DFT results

Co2TaSi2 in I4/mmm | hybrid DFT (HSE06) (remark: doubtful: it includes the strain energy of another functional's geometry) | heat of formation -0.36 eV per atom